Computed values

NbMo in Cmmm, +3% biaxial strain in the (100) plane by PBE → V/N 17 Å3/atom
CdPbAsCl in P3m1, under 4.5 GPa pressure by rev-vdW-DF2 → lattice parameter a 3.429 Å, c-axis lattice parameter 19.01 Å, density 7.379 g/cm³, mean NN distance 2.802 Å, minimum first-shell distance around Pb 2.823 Å, distance from Pb to its farthest first-shell neighbor 3.429 Å
strontium titanium trioxide in Amm2, uniaxially strained by -1.5% along [001] by r²SCAN (remark: doubtful) → elastic strain energy 2.669 meV/atom, uniaxial stress σ (positive in tension) -4.543 GPa
lithium tantalum niobium oxide Li2TaNbO6 in R3, uniaxially strained by +1% along [0001] by PBE → V/N 11 Å3/atom
SiSn in F-43m by r²SCAN (remark: without LO-TO splitting) → ω_max(Γ) 349 cm-1
scandium gallium aluminum oxide Sc2GaAlO6 in R3, under 10 GPa pressure by PBE (remark: doubtful) → electron band mass 3.04 mₑ
gold tungsten sulfide Au2WS4 in C2/m by rev-vdW-DF2 → formation energy -0.2 eV/atom
tricadmium tellurate in P21/c by RPBE → calculated band-gap energy 0.7 eV
CaSrNF in R3m, (0001)-plane biaxial strain: +1%, cell clamped out of plane by PBEsol (remark: without LO-TO splitting) → ω_max(Γ) 441 cm-1
Sr2CP2Cl2 in C2/m by PET-OMat-S+D3(BJ) (machine-learned potential) → V/N 26 Å3/atom
Li4CuAsF3 in P6/mmm, +3.6% shear, axes [0001] and [11-20] by PBEsol → mean NN distance 1.980 Å, minimum first-shell distance around Li 1.841 Å, distance from Li to its farthest first-shell neighbor 1.864 Å
GaSc3O6 in R3, +2% biaxial strain in the (0001) plane by PBEsol → V/N 11 Å3/atom